Compound, Symmetry, Method, Result, observed
Zr2N2Se, No. 194, r²SCAN+rVV10, crystal density 6.32 g/cm^3; formation energy with respect to competing phases -162 meV/atom; E_coh per atom 6.80 eV/atom, -
Li8Tc, No. 148, DFT-r2SCAN, maximum on-site magnetic moment 2.49 μ_B; spontaneous magnetization 0.00 T; absolute value of the spin polarization at EF 0.0 %; energy of the lowest non-ferromagnetic order relative to the ferromagnetic state -10 meV per magnetic atom, -
antiperovskite Mg3AsN, -, DFT-HSE06, theoretical lowest direct bandgap 2.31 eV; crystal density 3.62 g/cm^3, -
Li3(OH)2I, No. 63, r²SCAN+D4, theoretical lowest direct bandgap 3.60 eV, -
PbCuScS3, C2/m, DFT-HSE06, theoretical band-gap energy 1.79 eV, -
LiAlSe2 (lithium aluminum selenide), No. 33, DFT-r2SCAN, "phonon thermal conductivity κph in the direction where it is highest, from the Boltzmann equation with r2SCAN at room temperature 9.94 W m⁻¹ K⁻¹; phonon mean free path at 50% cumulative lattice thermal conductivity at room temperature (BTE, r2SCAN) 160.7 nm; mean κ_lat at room temperature with no phonon–isotope scattering (r2SCAN phonon BTE) 9.60 W m⁻¹ K⁻¹; four-phonon scattering fraction for heat-carrying modes at room temperature from the Boltzmann transport equation with r2SCAN 11 %", -
InSeBr (indium selenide bromide), No. 12, r²SCAN+rVV10, crystal density 5.40 g/cm^3; formation energy with respect to competing phases 28 meV/atom; E_coh per atom 3.10 eV/atom, "InSeBr (CdCl2 type, R-3m): density = 5.11 g/cm³ (experimental density, not X-ray)"
MgCuGe, P4/nmm, DFT-r2SCAN, ΔHf -0.20 eV/atom, -